Calculated properties

We ran HSE06 on a neutral Sr vacancy in Sr2Pt3Sn (R-3m) (24-atom cell, from the pure elements) (remark: doubtful: it includes the strain energy of another functional's geometry) and found that its defect formation energy is 1.4 eV. We ran N12 on a neutral Te vacancy (next to 1 Hg and 3 Mg) in MgCd2HgTe4 (P3m1) (32-atom cell, from the pure elements) (remark: doubtful: it includes the strain energy of another functional's geometry) and found that its defect formation energy is 2.1 eV. When a neutral La vacancy in La2MnAuN (P4/mmm) (30-atom cell, from the pure elements) is calculated with r2SCAN+rVV10, the defect formation energy is 3.0 eV. When a neutral V_La center (20-fold site) in Al7La3Mg2 (#166) (48-atom cell, μi = μi(pure element)) is calculated with PET-OMAD-S (machine-learned potential), the defect formation energy is 2.0 eV. When a neutral V_Hf center in GeHfPd (#186) (36-atom cell, μi = μi(pure element)) is calculated with r2SCAN+SOC (remark: doubtful: it includes the strain energy of another functional's geometry), the defect formation energy is 3.1 eV. We ran r2SCAN on a neutral Au_Se center in AuCs5O2Se (#123) (36-atom cell, μi = μi(pure element)) and found that its defect formation energy is 3.3 eV. When a neutral V_Ti center (5-fold site) in ordered Zr2.5Ti2.5Ge3 (#38) (32-atom cell, μi = μi(pure element)) is calculated with LDA (remark: doubtful: it includes the strain energy of another functional's geometry), the defect formation energy is 3.1 eV. When a neutral V_Se center in beta-indium(II) selenide (32-atom host supercell, Se-rich regime) is calculated with r2SCAN+D3(BJ), the defect formation energy is 2.7 eV. When a neutral H_i center in Co2CrZn2 (#139) (25-atom cell, μi = μi(pure element)) is calculated with vdW-DF-cx (remark: doubtful: it includes the strain energy of another functional's geometry), the defect formation energy is 0.1 eV. When a neutral Ni_Pd center in AlHfNiPd (#187) (32-atom cell, μi = μi(pure element)) is calculated with r2SCAN, the defect formation energy is 0.4 eV. We ran PBEsol on a neutral Sc_Pt center in AgPt2Sc4Zn (#166) (32-atom cell, μi = μi(pure element)) and found that its defect formation energy is 3.3 eV. We ran HSE06+D3(BJ) on a neutral V_S center (site 2 of 4) in S4Te2Zr3 (#156) (36-atom cell, μi = μi(pure element)) (remark: doubtful: it includes the strain energy of another functional's geometry) and found that its defect formation energy is 4.6 eV. We ran PBEsol on a neutral Zn-on-Zr antisite (next to 1 Hf, 12 Zn and 3 Zr) in HfZr2NbZn8 (Cm) (36-atom cell, from the pure elements) and found that its defect formation energy is 0.5 eV. We ran PBEsol on a neutral Hf_Mg center in Fe4HfMg (#216) (24-atom cell, μi = μi(pure element)) and found that its defect formation energy is -1.2 eV. We ran r2SCAN+SOC on a neutral Sn vacancy in HfZrSn (Pnma) (24-atom cell, from the pure elements) (remark: doubtful: it includes the strain energy of another functional's geometry) and found that its defect formation energy is 3.7 eV. We ran SevenNet-l3i5 (machine-learned potential) on a neutral V_Al center (next to 5 Ag and 7 Al) in Ag3Al5 (#10) (32-atom host supercell, Ag-rich regime) and found that its defect formation energy is 0.4 eV. We ran PBEsol on a neutral Ca vacancy in CaAg2Zn2 (I4/mmm) (25-atom cell, from the pure elements) and found that its defect formation energy is 2.9 eV. We ran optB88-vdW on a neutral V_Cu center (site 2 of 5) in Cu15Ni (#187) (48-atom host supercell, Cu-rich regime) (remark: doubtful: it includes the strain energy of another functional's geometry) and found that its defect formation energy is 1.1 eV. When a neutral S_Pd center (site 1 of 2) in Pd2S4Sr (#11) (28-atom cell, μi = μi(pure element)) is calculated with PET-OMAD-S (machine-learned potential), the defect formation energy is 1.7 eV. When a neutral V_Au center (site 1 of 3) in Au5Cu6Ni (#65) (36-atom cell, μi = μi(pure element)) is calculated with PBEsol, the defect formation energy is 1.2 eV. When a neutral V_P center (next to 3 Al and 1 In) in Al3In3P2Sb4 (#1) (24-atom cell, μi = μi(pure element)) is calculated with PET-OMat-S (machine-learned potential), the defect formation energy is 2.8 eV. We ran HSE06 on a neutral V_Se center (site 2 of 2) in BiKSe2 (#160) (28-atom cell, μi = μi(pure element)) (remark: doubtful: it includes the strain energy of another functional's geometry) and found that its defect formation energy is 2.3 eV. When a neutral As_P center (site 4 of 7) in ordered GaP0.875As0.125 (#1) (32-atom cell, μi = μi(pure element)) is calculated with r2SCAN, the defect formation energy is 0.2 eV. We ran mBEEF on a neutral V_Si center (site 3 of 5) in ordered Sn0.25Si1.25Ge0.5C (#6) (24-atom cell, μi = μi(pure element)) (remark: doubtful: it includes the strain energy of another functional's geometry) and found that its defect formation energy is -0.8 eV.